At the transition-state theory on HSE06-D3(BJ)//r2SCAN+rVV10 level, the etch step (*Si)(*SiF)2SiF + HF(g) → (*Si)(*SiF)SiF2 + *SiHF (HF breaking the Si-Si chain bond) on fluorine-terminated silicon (110) with one Si-F bond per top-layer atom (1.25 nm² cell) (remark: r2SCAN+rVV10 missed its lab check on barriers) shows a log₁₀[r(1 Torr, 25 °C)/s⁻¹] for reaction from the gas phase (r per free site) of -28.5, a log₁₀[r(1 Torr, 250 °C)/s⁻¹] for reaction from the gas phase (r per free site) of -15.0, a log₁₀[r(1 Torr, 600 °C)/s⁻¹] for reaction from the gas phase (r per free site) of -7.7 and a log10 of the elementary-step rate constant in s⁻¹ from the adsorbed state at T = 25 °C of -22.1. At the transition-state theory on ωB97M-V//r2SCAN+rVV10 level, the reaction O-SiH2(NHtBu)* + H2O → O-SiH2(OH)* + tBuNH2 (co-reactant's ligand exchange; following O-H* + SiH2(NHtBu)2 → O-SiH2(NHtBu)* + tBuNH2; the grafted Si is bonded to one O of the surface) on amorphous InGaZnO$_{4}$ with a surface OH concentration of 6.9 per nm² (1.16 nm² cell) (remark: r2SCAN+rVV10 missed its lab check on barriers; one patch of a glass that a learned potential made) shows a log10 of the gas-surface reaction rate in s⁻¹ per free site at a reactant gas pressure of 1 Torr and 100 °C of 1.9, a log10 of the gas-surface reaction rate in s⁻¹ per free site at a reactant gas pressure of 1 Torr and 200 °C of 1.8, a log10 of the gas-surface reaction rate in s⁻¹ per free site at a reactant gas pressure of 1 Torr and 300 °C of 1.7, a log10 of the gas-surface reaction rate in s⁻¹ per free site at a reactant gas pressure of 1 Torr and 400 °C of 1.6, a log10 k$_{ads}$→TS (k in s⁻¹) at 100 °C of 5.2 and a log10 k$_{ads}$→TS (k in s⁻¹) at 200 °C of 6.7. At the transition-state theory on ωB97M-V//r2SCAN+rVV10 level, the reaction O-Si(nPr)(OMe)2* + H → O-Si(OMe)2* + C3H8 (ligand's removal by a hydrogen atom; following O-H* + Si(nPr)(OMe)3 → O-Si(nPr)(OMe)2* + MeOH; the grafted Si is bonded to one O of the surface) on α-cristobalite SiO$_{2}$(101) with single silanols (one OH per surface Si) at 4.9 per nm² (1.63 nm² cell) (remark: not checked against measurements) shows a log10 of the gas-surface reaction rate in s⁻¹ per free site at a reactant gas pressure of 1 Torr and 100 °C of -15.5, a log10 of the gas-surface reaction rate in s⁻¹ per free site at a reactant gas pressure of 1 Torr and 200 °C of -11.1, a log10 of the gas-surface reaction rate in s⁻¹ per free site at a reactant gas pressure of 1 Torr and 300 °C of -8.2 and a log10 of the gas-surface reaction rate in s⁻¹ per free site at a reactant gas pressure of 1 Torr and 400 °C of -6.2. At the transition-state theory on HSE06-D3(BJ)//r2SCAN+rVV10 level, the reaction O-H* + SiHCl3 → O-SiHCl2* + HCl (first ligand exchange) on OH-terminated α-Al$_{2}$O$_{3}$(0001) with a bridging-OH coverage of 15.3 per nm² (1.37 nm² cell) (remark: r2SCAN+rVV10 missed its lab check on barriers) shows a log10 of the gas-surface reaction rate in s⁻¹ per free site at a reactant gas pressure of 1 Torr and 100 °C of 1.2, a log10 of the gas-surface reaction rate in s⁻¹ per free site at a reactant gas pressure of 1 Torr and 200 °C of 1.1, a log10 of the gas-surface reaction rate in s⁻¹ per free site at a reactant gas pressure of 1 Torr and 300 °C of 1.0, a log10 of the gas-surface reaction rate in s⁻¹ per free site at a reactant gas pressure of 1 Torr and 400 °C of 1.0, a log10 k$_{ads}$→TS (k in s⁻¹) at 100 °C of 5.4 and a log10 k$_{ads}$→TS (k in s⁻¹) at 200 °C of 6.8. At the transition-state theory on rev-vdW-DF2//r2SCAN+rVV10 level, the reaction O-H* + BCl3 → O-BCl2* + HCl (first ligand exchange) on Ge(100)-(2×1) with one OH and one H per dimer, all OH on the same side of the dimer row (1.28 nm² cell) (remark: r2SCAN+rVV10 missed its lab check on barriers) shows a log10 of the gas-surface reaction rate in s⁻¹ per free site at a reactant gas pressure of 1 Torr and 400 °C of 4.2, a log10 k$_{ads}$→TS (k in s⁻¹) at 100 °C of 1.5, a log10 k$_{ads}$→TS (k in s⁻¹) at 200 °C of 4.0, a log10 k$_{ads}$→TS (k in s⁻¹) at 300 °C of 5.7 and a log10 k$_{ads}$→TS (k in s⁻¹) at 400 °C of 6.8. According to transition-state theory on r2SCAN+rVV10, the reaction SiH2Cl2(g) + H* → SiH2Cl* + HCl(g) (exchange with a surface group; the two bonds swap partners) at a surface C atom at a step's edge on H-covered 4H-SiC(0001) with bilayer steps (2.62 nm² cell) (remark: not checked against measurements) has a log10 of the gas-surface reaction rate in s⁻¹ per free site at a reactant gas pressure of 1 Torr and 1100 °C of -8.0, a log10 of the gas-surface reaction rate in s⁻¹ per free site at a reactant gas pressure of 1 Torr and 1350 °C of -6.1 and a log10 of the gas-surface reaction rate in s⁻¹ per free site at a reactant gas pressure of 1 Torr and 1600 °C of -4.7. According to transition-state theory on RPBE//r2SCAN+rVV10, the ligand transfer F* + HI → I* + HF, which hands I to a top Hf atom (originally bonded to 5 F and 3 O) on fluorinated monoclinic HfO2(-111), with 18.3 F per nm² (1.31 nm² cell) (remark: r2SCAN+rVV10 missed its lab check on barriers; a lower path may exist; the starting site has a lower form; the surface is metastable, as it has a lower form) has a log10 of the rate of passing over the activation barrier in s⁻¹ per available site, gas reactant at 1 Torr, 150 °C of -18.7, a log10 of the rate of passing over the activation barrier in s⁻¹ per available site, gas reactant at 1 Torr, 250 °C of -14.6 and a log10 of the rate of passing over the activation barrier in s⁻¹ per available site, gas reactant at 1 Torr, 350 °C of -11.9. According to transition-state theory on r2SCAN+rVV10, the reaction NH3 → NH2* + H* (dissociative adsorption) on Mo(110), with half a layer of O in threefold hollows (2×1) (1.12 nm² cell) (remark: this method missed its lab check on barriers) has a log10 of the gas-surface reaction rate in s⁻¹ per free site at a reactant gas pressure of 1 Torr and 300 °C of 4.3, a log10 of the gas-surface reaction rate in s⁻¹ per free site at a reactant gas pressure of 1 Torr and 400 °C of 4.0, a log10 k$_{ads}$→TS (k in s⁻¹) at 100 °C of 1.2, a log10 k$_{ads}$→TS (k in s⁻¹) at 200 °C of 3.6, a log10 k$_{ads}$→TS (k in s⁻¹) at 300 °C of 5.1 and a log10 k$_{ads}$→TS (k in s⁻¹) at 400 °C of 6.2. At the transition-state theory on RPBE//r2SCAN+rVV10 level, the etch step (*N)2SiF2 + H2O(g) → (*N)SiF2(OH) + *NH (H2O breaking the Si-N back bond; once the site has reacted with 1 HF; the site also has a dative bond to *NH2) on (0001) face of beta-Si$_{3}$N$_{4}$ carrying 6.0 OH and 6.0 NH groups per square nanometer (1.50 nm² cell) (remark: r2SCAN+rVV10 missed its lab check on barriers; the surface is metastable, as it has a lower form) shows a log₁₀[r(1 Torr, 250 °C)/s⁻¹] for reaction from the gas phase (r per free site) of -7.3, a log₁₀[r(1 Torr, 600 °C)/s⁻¹] for reaction from the gas phase (r per free site) of -3.8, a log10 of the elementary-step rate constant in s⁻¹ from the adsorbed state at T = 25 °C of -9.3, a log10 of the elementary-step rate constant in s⁻¹ from the adsorbed state at T = 250 °C of -0.2 and a log10 of the elementary-step rate constant in s⁻¹ from the adsorbed state at T = 600 °C of 4.7. According to transition-state theory on RPBE//r2SCAN+rVV10, the etch step (*Ge)2(*SiH)GeH + H2O(g) → (*Ge)2(*SiH)Ge(OH) + H2(g) (H2O replacing H) on Si$_{0.5}$Ge$_{0.5}$(100)(2×1) with one H per dimer atom (1.22 nm² cell) (remark: r2SCAN+rVV10 missed its lab check on barriers; one random arrangement of the alloy) has a log10 of the rate of passing over the activation barrier in s⁻¹ per available site, gas reactant at 1 Torr, 25 °C of -25.7, a log10 of the rate of passing over the activation barrier in s⁻¹ per available site, gas reactant at 1 Torr, 250 °C of -13.6 and a log10 of the rate of passing over the activation barrier in s⁻¹ per available site, gas reactant at 1 Torr, 600 °C of -7.1. At the transition-state theory on RPBE//r2SCAN+rVV10 level, the reaction C2H4(g) → C2H4* (addition to dangling bonds; one C atom bonds to the bare site) at a bare C atom on otherwise H-terminated diamond (111) surface (a neighbouring C bears H, 0.88 nm² cell) (remark: r2SCAN+rVV10 missed its lab check on barriers; a barrierless path may exist) shows a log10 of the gas-surface reaction rate in s⁻¹ per free site at a reactant gas pressure of 1 Torr and 700 °C of -1.9, a log10 of the gas-surface reaction rate in s⁻¹ per free site at a reactant gas pressure of 1 Torr and 900 °C of -1.1 and a log10 of the gas-surface reaction rate in s⁻¹ per free site at a reactant gas pressure of 1 Torr and 1100 °C of -0.5.